methyl-terminated amorphous SiO2 with residual OH (2.8 Si-CH3 and 1.4 OH per nm²), a model of SiOCH, tetrakis(dimethylamido)hafnium adsorbed on a full inhibitor layer of butylphosphonic acid (bound by BuPO3H2 + OH* → PC4H10O3* + H2O; 0.7 per nm²), 1.45 nm² periodic slab model / r²SCAN+rVV10 (remark: one patch of a glass that a learned potential made; the slab may have a lower form) / closest Hf···H contact, Hf of the molecule to H of the surface 3.40 Å / z(Hf, precursor) − z(top heavy atom, undisturbed layer) 1.4 Å / total Bader charge of the adsorbed molecule 0.02 e